Computed values

compound  symmetry  functional  remark  enthalpy of mixing ΔH$_{mix}$ from the P42/mmc end members NiO and NiSe [meV atom⁻¹]
Ni4Se3O  I-42m  AM05  doubtful: the cell and its end members may not have kept one structure  101.9